Computed values

With PBEsol, we obtain for the (110) surface plane of Zr5TaZn4 intermetallic (space group P4/mmm) (9.4 Å film) an E_vac − EF of 4.12 eV. Calculations on the (100) surface of Zr2PdSi2 (space group Immm) (7.6 Å film) with HSE06 yield an E_vac − EF of 3.72 eV. With vdW-DF-C09, we obtain for the (110) surface plane of Rh5Cu intermetallic (space group C2/m) (10.2 Å film) an E_vac − EF of 4.59 eV. Calculations on the (10-10) surface plane of MgLaPd intermetallic (space group P-62m) (19.8 Å film) with HSE06 yield an E_vac − EF of 2.72 eV. With PBEsol, we obtain for the (100) surface plane of MgMnP (magnesium manganese phosphide) (space group P4/nmm) (3.7 Å film) an E_vac − EF of 3.92 eV. With optB86b-vdW, we obtain for the (101) surface of Hf2IrCo2 (space group P4/mbm) (9.1 Å film) an E_vac − EF of 3.94 eV. Calculations on the (100) surface plane of Pd5Au4Ag2 intermetallic (space group P-1) (14.3 Å film) with r2SCAN yield an E_vac − EF of 4.99 eV. With r2SCAN+rVV10, we obtain for the (101) surface plane of Hf4FeSi (hafnium iron silicide) (space group P4/mcc) (8.2 Å film) an E_vac − EF of 3.93 eV. With optB88-vdW, we obtain for the (101) surface of FeIr3Ga2 (space group P4/mmm) (5.7 Å film) an E_vac − EF of 4.62 eV. Calculations on a sheet of OsO2Cl2 (space group I4/mmm) (3 layers) with LDA (remark: doubtful) yield an E_vac − EF of 7.14 eV. Calculations on the (010) surface plane of Sr3In4Al2 intermetallic (space group C2/m) (7.3 Å film) with r2SCAN yield an E_vac − EF of 3.58 eV. With PBEsol, we obtain for the (110) surface of Ta2AuAl (space group P4mm) (10.1 Å film) an E_vac − EF of 4.53 eV. With OFR2, we obtain for the (101) surface of V3W2Al (space group P4/mmm) (11.7 Å film) an E_vac − EF of 3.73 eV. Calculations on As substituting for Te (next to 2 Mn and 1 Ti) in a sheet of Ti2MnTe6 (1 in 18) with HISS yield an E_vac − EF of 5.35 eV. Calculations on the (001) surface plane of CsF2 (cesium fluoride) (space group I4/mmm) (10.7 Å film) with PBEsol yield an E_vac − EF of 6.95 eV. With HSE06, we obtain for a (0001) film of HfPd3 intermetallic (about 12 Å thick) an E_vac − EF of 4.89 eV. Calculations on the (001) surface of BaNiGa2 (space group Cmcm) (10.6 Å film) with r2SCAN+rVV10 yield an E_vac − EF of 3.27 eV. Calculations on the (001) surface plane of Ta3Au2 intermetallic (space group I4/mmm) (7.6 Å film) with HSE06 yield an E_vac − EF of 4.86 eV. Calculations on a (100) film of CaPdAgSi2 (calcium palladium silver silicide) (about 10 Å thick) with TM yield an E_vac − EF of 4.13 eV. With MS1, we obtain for the (11-20) surface plane of ScSnO2 (scandium tin oxide) (space group R-3m) (4.8 Å film) (remark: doubtful) an E_vac − EF of 3.89 eV. Calculations on the (110) surface plane of LuZn2 intermetallic (space group Imma) (3.7 Å film) with r2SCAN yield an E_vac − EF of 3.56 eV. Calculations on the (101) surface plane of RhPt intermetallic (space group P4/nmm) (10.2 Å film) with HSE06 yield an E_vac − EF of 5.03 eV. With mBEEF, we obtain for the (111) surface plane of Ti3Te (titanium telluride) (space group Pm-3m) (14.1 Å film) an E_vac − EF of 3.84 eV. With r2SCAN, we obtain for a (010) film of Ni5Al intermetallic (about 11 Å thick ({110} on the underlying cubic axes), with Pt for the outermost Ni) (remark: doubtful) an E_vac − EF of 5.11 eV.